First-principles data

Zn3Mn2V5 in P6/mmm, no. 191 by DFT (r2SCAN) → net spin moment 0.00 μ_B/atom
MnInO5B in P4bm, no. 100 by r2SCAN+U (remark: the magnetic order is undecided) → net spin moment 0.38 μ_B/atom
Al2BN3 in Pm, no. 6 by DFT (r2SCAN) → net spin moment 0.00 μ_B/atom
Pt2Au2IrO5 in P2/m by DFT (r2SCAN) (remark: the magnetic order is undecided) → net spin moment 0.03 μ_B/atom
ZnRh2SnO6 in R3 by r2SCAN+rVV10 → net spin moment 0.00 μ_B/atom
Fe4CaN4 in I4/m, no. 87 by DFT (r2SCAN) → net spin moment 0.00 μ_B/atom
SnAlSc16Fe3Cu15O38N in P3, no. 143 by r2SCAN+U (remark: the magnetic order is undecided) → net spin moment 0.07 μ_B/atom
Al8Ni7Mg15O15 in P4/mmm, no. 123 by DFT (PBEsol) → net spin moment 0.00 μ_B/atom